Computed values

MgV2B6 (space group P6/mmm, No. 191) by HLE17 → density of states within about 0.2 eV of the Fermi level 0.302 states/eV per atom
V2O (space group P-3m1, No. 164) by PBEsol → density of states within about 0.2 eV of the Fermi level 0.706 states/eV per atom, mean Fermi velocity 2.461 10⁵ m/s
Cr3C2 (space group P4/mbm, No. 127), +0.5% biaxial strain in the (110) plane by PBEsol → density of states within about 0.2 eV of the Fermi level 0.933 states/eV per atom, energy relative to the unstrained cell 0.668 meV/atom, mean in-plane stress, positive in tension 2.725 GPa
ZnWN2 (space group P63mc, No. 186), at 20 GPa by PBEsol → density of states within about 0.2 eV of the Fermi level 0.023 states/eV per atom
Co2Ga2Ge (space group P-3m1, No. 164), -1% biaxial strain in the (0001) plane by N12 → density of states within about 0.2 eV of the Fermi level 0.612 states/eV per atom, energy relative to the unstrained cell 2.699 meV/atom, mean in-plane stress, positive in tension -3.102 GPa
LaMnNP (space group P4/nmm, No. 129), -1.5% biaxial strain in the (001) plane by r²SCAN → density of states within about 0.2 eV of the Fermi level 0.131 states/eV per atom, spin polarisation near the Fermi level 25.65 %, largest spin moment on one atom 1.970 μB, orbital moment of the most magnetic element 0.011 μB, energy relative to the unstrained cell 7.427 meV/atom, mean in-plane stress, positive in tension -5.460 GPa
PuSi (space group Pnma, No. 62) by GAM → density of states within about 0.2 eV of the Fermi level 2.993 states/eV per atom, spin polarisation near the Fermi level 92.82 %, largest spin moment on one atom 5.535 μB
Sr6In2O (space group Fm-3m), +1% uniaxial strain along [111] by HSE06 → density of states within about 0.2 eV of the Fermi level 1.009 states/eV per atom, energy relative to the unstrained cell 0.542 meV/atom, uniaxial stress, positive in tension 0.530 GPa
Ni2In3Bi (space group Fmm2, No. 42), on the lattice of Ag2In3Bi by BEEF-vdW → density of states within about 0.2 eV of the Fermi level 0.748 states/eV per atom
ordered TiS1.5Te0.5 (space group P3m1, No. 156) by rVV10 → density of states within about 0.2 eV of the Fermi level 0.400 states/eV per atom, shear modulus (Hill average) 22.63 GPa, Young's modulus (Hill average) 56.87 GPa, elastic constant C11 112.1 GPa, elastic constant C12 28.96 GPa, elastic constant C13 14.04 GPa
post-perovskite Fe2O3 by PBEsol → density of states within about 0.2 eV of the Fermi level 0.852 states/eV per atom, spin polarisation near the Fermi level -90.01 %, largest spin moment on one atom 3.713 μB [experiment: Fe2O3 (α, corundum, R-3c): ordered moment 5 μB (for Fe, approximate, neutron diffraction)]
OsF6 (space group R-3, No. 148) by r²SCAN+D3(BJ) → density of states within about 0.2 eV of the Fermi level 0.880 states/eV per atom, spin polarisation near the Fermi level 100 %, largest spin moment on one atom 1.088 μB
VWSi2C4 (space group P3m1, No. 156) by r²SCAN → density of states within about 0.2 eV of the Fermi level 0.304 states/eV per atom
Pb4HgSe5 (space group I4/mmm, No. 139) by PBEsol → density of states within about 0.2 eV of the Fermi level 0.104 states/eV per atom
V2GaC (space group P63/mmc), +1% biaxial strain in the (0001) plane by HSE12 → density of states within about 0.2 eV of the Fermi level 0.380 states/eV per atom, energy relative to the unstrained cell 3.055 meV/atom, mean in-plane stress, positive in tension 3.859 GPa
TiW6Al (space group P4/mmm, No. 123) by HSE06 → density of states within about 0.2 eV of the Fermi level 0.537 states/eV per atom